GFN1-xTB (tight binding) predicts that orthorhombic indium gallium aluminum phosphide (InGa₂Al₂P₅) (Imm2) has an arithmetic mean of the Voigt and Reuss shear moduli of 35.04 GPa, an isotropic Young's modulus in the Voigt–Reuss–Hill (VRH) scheme of 90.34 GPa, a νH of 0.289, an empirically estimated Vickers hardness of 5.291 GPa, an aggregate compressional wave velocity VP of 5.895 km s⁻¹ and an aggregate shear-wave velocity VS of 3.211 km s⁻¹.
SevenNet-l3i5+D3(BJ) (machine-learned potential) predicts that monoclinic BeZnI₂Br₂ (C2) has an arithmetic mean of the Voigt and Reuss shear moduli of 5.03 GPa, an isotropic Young's modulus in the Voigt–Reuss–Hill (VRH) scheme of 12.95 GPa, a max. Γ phonon freq. (computed cell) of 476.8 cm^-1, a formation energy referenced to the I222 phases of BeZnI₄ and BeZnBr₄ of 3.632 meV atom⁻¹ and a νH of 0.287.
DFT (PBEsol) predicts that monoclinic Na₂In₂OSe₃ (C2) has an arithmetic mean of the Voigt and Reuss shear moduli of 8.04 GPa, an isotropic Young's modulus in the Voigt–Reuss–Hill (VRH) scheme of 21.95 GPa, a νH of 0.365, an aggregate compressional wave velocity VP of 2.952 km s⁻¹ and an aggregate shear-wave velocity VS of 1.361 km s⁻¹.
DFT (PBEsol) predicts that NaAlSnS4 (I-4) has an arithmetic mean of the Voigt and Reuss shear moduli of 10.30 GPa, an isotropic Young's modulus in the Voigt–Reuss–Hill (VRH) scheme of 26.58 GPa, an elastic constant C11 of 44.59 GPa, an elastic constant C12 of 11.24 GPa and an elastic constant C13 of 16.85 GPa.
SevenNet-l3i5 (machine-learned potential) predicts that monoclinic InGaSSe₂ (Cc) has an arithmetic mean of the Voigt and Reuss shear moduli of 7.06 GPa, an isotropic Young's modulus in the Voigt–Reuss–Hill (VRH) scheme of 18.59 GPa, a max. Γ phonon freq. (computed cell) of 354.5 cm^-1, a formation energy referenced to the I41md phases of In₂SSe₂ and Ga₂SSe₂ of -5.329 meV atom⁻¹, a νH of 0.317 and an aggregate compressional wave velocity VP of 2.600 km s⁻¹.
PET-MAD-S 1.6 (machine-learned potential) predicts that rhombohedral potassium thallium iodide (KTlI₂) (R3m) has an arithmetic mean of the Voigt and Reuss shear moduli of 5.51 GPa, an isotropic Young's modulus in the Voigt–Reuss–Hill (VRH) scheme of 14.48 GPa, an elastic constant C11 of 16.65 GPa, an elastic constant C12 of 8.94 GPa, an elastic constant C13 of 10.77 GPa and an elastic constant C33 of 24.84 GPa.
MACE-MPA-0 (machine-learned potential) gives cubic calcium scandium oxide (Ca₄Sc₆O₁₃) (I4̄3m) an arithmetic mean of the Voigt and Reuss shear moduli of 16.92 GPa, an isotropic Young's modulus in the Voigt–Reuss–Hill (VRH) scheme of 46.80 GPa, an elastic constant C11 of 86.12 GPa, an elastic constant C12 of 57.05 GPa, an elastic constant C44 of 18.72 GPa and a νH of 0.383.
PET-OMat-S (machine-learned potential) predicts that tetragonal NbRh₂Cu intermetallic (P4/mmm) has an arithmetic mean of the Voigt and Reuss shear moduli of 97.09 GPa, an isotropic Young's modulus in the Voigt–Reuss–Hill (VRH) scheme of 252.8 GPa, an elastic constant C11 of 304.3 GPa, an elastic constant C12 of 156.3 GPa, an elastic constant C13 of 164.2 GPa and an elastic constant C33 of 341.3 GPa.
PET-OMat-S (machine-learned potential) gives triclinic ZnTlAlSeS₂Te (P1) an arithmetic mean of the Voigt and Reuss shear moduli of 18.48 GPa, an isotropic Young's modulus in the Voigt–Reuss–Hill (VRH) scheme of 46.37 GPa, a max. Γ phonon freq. (computed cell) of 405.7 cm^-1, a formation energy referenced to the P1 phases of ZnTlAlSe₃Te and ZnTlAlS₃Te of -0.576 meV atom⁻¹, a νH of 0.254 and an aggregate compressional wave velocity VP of 3.348 km s⁻¹.
PET-OMAD-S (machine-learned potential) predicts that triclinic Ga₃As₃Te₄Se₂ (P1̄) has an arithmetic mean of the Voigt and Reuss shear moduli of 25.07 GPa, an isotropic Young's modulus in the Voigt–Reuss–Hill (VRH) scheme of 64.94 GPa, a νH of 0.295, an aggregate compressional wave velocity VP of 3.668 km s⁻¹, an aggregate shear-wave velocity VS of 1.978 km s⁻¹ and a Debye temperature derived from elastic moduli of 228.5 K.
PET-OMat-S (machine-learned potential) gives Ba2FeO2F2 (I4/mmm) an arithmetic mean of the Voigt and Reuss shear moduli of 35.95 GPa, an isotropic Young's modulus in the Voigt–Reuss–Hill (VRH) scheme of 92.35 GPa, an elastic constant C11 of 109.9 GPa, an elastic constant C12 of 66.85 GPa, an elastic constant C13 of 43.16 GPa and an elastic constant C33 of 117.9 GPa.
PET-OMAD-S (machine-learned potential) gives BaCaMo2O8 (I-4) an arithmetic mean of the Voigt and Reuss shear moduli of 28.72 GPa, an isotropic Young's modulus in the Voigt–Reuss–Hill (VRH) scheme of 75.56 GPa, a max. Γ phonon freq. (computed cell) of 877.0 cm^-1, a formation energy referenced to the I41/a phases of CaMoO₄ and BaMoO₄ of 30.75 meV atom⁻¹, a νH of 0.316 and an aggregate compressional wave velocity VP of 4.758 km s⁻¹.